Simulation summary

Q: What does r2SCAN with semicore states give for a Zn atom (bonded to 4 O at 1.91 to 1.99 Å) in amorphous phase of In-Ga-Zn-O with 3:1:2 cation stoichiometry (quenched, defect-free, sample ID 2) (remark: such values missed their lab check; a learned potential made the glass)?
A: The quadrupole coupling C_Q of ⁶⁷Zn is -19.7 MHz.

Task: estimate the CCSD(T)//ωB97X-D3(BJ) result for electron-impact dissociative attachment of MoOCl(OH) gas forming MoCl(OH) and O⁻ (remark: not checked against measurements; some of this molecule's thresholds have a large triples correction).
Answer: thermochemical threshold energy at 0 K 5.42 eV

Q: What does rev-vdW-DF2//r2SCAN+rVV10 give for the reaction WF6 → WF5* + F* on amorphous HfO₂ with 6.7 OH/nm² (slab cell with a surface area of 1.19 nm²) (remark: r2SCAN+rVV10 missed its lab check on barriers; a higher saddle may lie on the way; includes a rearrangement of the surface; one patch of a glass that a learned potential made; other bonds change too)?
A: The activation barrier (from the adsorbed state) is 0.66 eV.

Task: estimate the optB88-vdW//rev-vdW-DF2 result for the (100) facet of TiN, N/Ti-terminated, with adsorbed NH₂ (lateral cell area: 1.07 nm²) (remark: not checked against measurements).
Answer: mean formation energy per adsorbate (12.1 per nm², against NH3(g) and H2(g)) -0.34 eV

Q: What does HSE06 (relaxed in HSE06) give for amorphous indium gallium zinc oxide (In:Ga:Zn = 1:3:2 in atomic ratio) with interstitial oxygen (at a site where it rests at charge 0 as a peroxide ion, with O bonded to Zn at 2.06 Å, In at 2.16 Å, Zn at 2.17 Å, and O bonded to Zn at 1.94 Å, Zn at 1.99 Å, Fermi level at the conduction band minimum, against ½O2) (remark: a learned potential made the glass; not checked against measurements, and a related check on crystals missed; one site in one model)?
A: The formation energy (charge 0) is 1.27 eV, the formation energy (charge -1) is 0.10 eV and the formation energy (charge -2) is -1.36 eV.

Q: What does rev-vdW-DF2 give for H₂ adsorbed on the Si-terminated CoSi₂(111) surface (remark: this method missed its lab check on binding energies)?
A: The harmonic free energy of adsorption at 10 Pa (200 °C) is 0.61 eV, the harmonic free energy of adsorption at 10 Pa (300 °C) is 0.74 eV and the harmonic free energy of adsorption at 10 Pa (400 °C) is 0.86 eV.

Q: What does r2SCAN + SOC + Boltzmann transport with a constant mean free path give for Ni₅Sb₂ (C2/m) (r2SCAN-optimized geometry with lattice parameters b < c < a) (remark: the same calculation in r2SCAN missed its lab check; the mean Hall coefficient's sign depends on the scattering that is assumed)?
A: The ordinary weak-field Hall coefficient at 295 K (negative if electron-like) (averaged over directions) is 0.006 ×10⁻¹⁰ m³/C.

Task: estimate the PBEsol on HSE06 geometries result for W substituting for Si in 4H-silicon carbide (4H polytype, charge -1, spin 3/2, on the hexagonal site of Si, about C3v symmetry, nucleus: W with 4 C at 2.03 to 2.09 Å, part of the defect and with the most spin) (remark: transition-metal guests' couplings missed their lab check; a mean over unlike nuclei or directions; the orbital term is left out, and may be large; the isotropic part lacks core polarization).
Answer: axial ¹⁸³W hyperfine coupling b (A∥ = a + 2b) 9.50 MHz

Q: What does scalar-relativistic MP2 give for a two-atom system of uncharged As and Sr in free space (lowest state found, referenced to the free atoms) (remark: not checked against measurements)?
A: The interaction energy (0.9 Å apart) is 241.0 eV, the interaction energy (1 Å apart) is 159.7 eV, the interaction energy (1.1 Å apart) is 107.3 eV, the interaction energy (1.2 Å apart) is 72.08 eV, the interaction energy (1.3 Å apart) is 48.51 eV and the interaction energy (1.4 Å apart) is 32.79 eV.

Task: estimate the TASK result for H_i near the a-ZrO₂/a-Al₂O₃ interface (on the a-ZrO₂ side, 3.3 Å from interface 1, bonds: 1 O at charge +1, 2 Zr at charge -1) (remark: one site in one model; one charge is only metastable; the glass itself may hold the carrier; the same calculation in HSE06 missed its lab check).
Answer: transition level above valence band of amorphous ZrO2 (+1/0) 5.25 eV

Task: estimate the r2SCAN-D4//ωB97X-D3(BJ) result for the gas-phase dissociative ionization e⁻ + Cu(acac)(NH3) → Cu(NH3)⁺ + acac + 2 e⁻ (acac: acetylacetonato) (remark: not checked against measurements).
Answer: thermochemical threshold energy at 0 K 10.15 eV

Q: What does B3LYP-D4/C-PCM give for the intermediate in the aqueous cleavage of the Si-O bond of Si(OH)-O at a corner of the cube Si8O12, whose other corners bear H (a cluster model of SiO2) by OH⁻ (3 further explicit waters, etchant at 1 mol/L, associative path; at this point: adduct)?
A: The Si-O distance (bond to the leaving group) is 1.765 Å.

Task: estimate the LDA result for polar o-ZrO₂ co-doped on the cation sublattice with La (6.25%) and W (3.12%) (unstressed, one Zr₂₉La₂WO₆₄ special quasi-random structure, single-domain, long axis labelled 1, positive 3 along the polarization relative to the fluorite parent phase) (remark: not checked against measurements).
Answer: piezoelectric constant e33 -2.00 C/m², piezoelectric constant e31 -1.46 C/m², piezoelectric constant e32 -1.67 C/m², piezoelectric constant e15 -0.18 C/m² and piezoelectric constant e24 0.80 C/m²

Task: estimate the r²SCAN result for an In atom (neighbours O at 2.11, 2.12, 2.12 and 2.30 Å; nearest metal Ga at 2.88 Å; 3.34 Å from the defect) at an O vacancy holding one H (charge 0; as H on metal; the missing O was bonded to 1 In and 2 Ga; nearest metals Ga at 1.6 Å, Ga at 1.7 Å, In at 2.9 Å, Ga at 3.1 Å and Ga at 3.2 Å) in a-In-Ga-O (cation ratio In:Ga = 1:2) (remark: not checked against measurements; a learned potential made the glass; this method's Ga and In couplings were 30 to 70% too small in two measured radicals; the isotropic part lacks core polarization; this form is never the stable one in HSE06).
Answer: isotropic ¹¹⁵In hyperfine coupling 1266 MHz, principal ¹¹⁵In hyperfine value (smallest in size) 1203 MHz, principal ¹¹⁵In hyperfine value (middle in size) 1208 MHz and principal ¹¹⁵In hyperfine value (largest in size) 1386 MHz

Task: estimate the r2SCAN+rVV10 result for a short-circuited TiC(111)/AlN(0001)/TiC(111) capacitor with a wurtzite film and C-terminated electrodes (MFM stack with abrupt interfaces, single-domain FE of 8 cation layers, rock-salt-phase TiC strained to the FE lattice) (remark: not checked against measurements).
Answer: out-of-plane polarization in the film's middle as a share of the bulk's 105 %

Task: estimate the a mean-field microkinetic model on rev-vdW-DF2 (worse than guessing on published processes) result for the Ru(acac)3/(CH₃)₂NNH₂ thermal ALD process for Ru on Ru(0001) (doses: 10 Pa for 2 s then 100 Pa for 10 s, with 5 s purges, acac: acetylacetonate) (remark: this model missed its lab check; the model has no sink for the precursor's carbon, so any that stays limits growth; no growth of Ru, with solid C favoured; that may be false, as this functional puts deposition too far uphill; not yet steady).
Answer: net Ru growth per cycle (100 °C) 0.00 atoms/nm²

Q: What does DD-PBE0 give for H interstitial in amorphous In-Zn-O (In:Zn = 5:1) (N = 174 atoms, sample 6, E_F − E_CBM = 0, with respect to ½H₂) (remark: a learned potential made the glass; the activation energy is too high, to judge by measurements)?
A: The lowest formation energy plus long-range migration barrier (charge +1) is -0.07 eV.

Task: estimate the PBE0-D3(BJ)//ωB97X-D3(BJ) result for O atom loss from gaseous SiOF(OH) to form SiF(OH) (remark: not checked against measurements).
Answer: bond dissociation energy at 0 K 5.36 eV

Q: What does r2SCAN + harmonic transition-state theory give for a C dangling bond (backed by three Si) near the interface of SiO2 on the polar faces of 4H-SiC (0.8 Å into the 4H-SiC from interface 2, the C face, (000-1), of 4H-SiC against SiO2, total charge 0, reaction: among the atoms of C• + HCl, a step that breaks Cl-H and forms Si-Cl and O-H) (remark: one path at one site in one model; a more direct path may be much lower; only H's modes are counted; no tunnelling; not checked against measurements)?
A: The kinetic isotope effect on the forward rate, hydrogen over deuterium (at 125 °C) is 2.0, the kinetic isotope effect on the forward rate, hydrogen over deuterium (at 400 °C) is 1.7, the kinetic isotope effect on the reverse rate, hydrogen over deuterium (at 125 °C) is 3.5 and the kinetic isotope effect on the reverse rate, hydrogen over deuterium (at 400 °C) is 2.3.

Q: What does r2SCAN-D4//PBE0-D3(BJ) give for the gas-phase reaction As(SiH3)3 → As(SiH3)2 + SiH3?
A: The bond dissociation enthalpy at 298 K is 266.0 kJ/mol.

Task: estimate the r2SCAN+rVV10 result for pseudomorphic Fe/Cu(110) (3-layer film).
Answer: work function 3.90 eV, shortest distance from the first layer to substrate Cu 2.52 Å, Bader charge per atom of the first layer 0.19 e, magnitude of the top layer's Hirshfeld spin moment per atom 3.21 μB and top layer's d-band centre relative to the Fermi level -1.44 eV

Q: What does r2SCAN on HSE06 geometries give for interstitial Mn in diamond cubic Si (Fd-3m) (charge 0, spin 3/2, about C3v symmetry, nucleus: Si with 4 Si at 2.32 to 2.35 Å, 4.8 Å from the atom with the most spin)?
A: The net spin on the atom (in its Voronoi cell) is 0.014 electrons.

Q: What does ωB97M-V/C-PCM//B3LYP-D4 give for the H₃PO₄-promoted aqueous hydrolysis of the B–O bond in the borosilicate glass model cluster BF₂–OSi(OH)₃ (extra explicit waters: 3, etchant: 1 M, mechanism: associative) (remark: this method missed its lab check; in ωB97M-V/SMD it lies below a neighboring minimum, so is no barrier from that side)?
A: The Gibbs energy of the second transition state relative to the separated reactants (2 H transfers, 25 °C) is -15.0 kJ/mol.

Task: estimate the r2SCAN with HSE06 band edges result for Hf on Ge's site in α-quartz GeO2 (P3121) (in the growth that favours it most, with chemical potentials relative to the elements of -6.41 eV for Hf and 0 eV for Ge) (remark: not checked against measurements).
Answer: formation energy with Fermi level at valence band top (charge 0) 1.56 eV and formation energy with Fermi level in mid gap 1.56 eV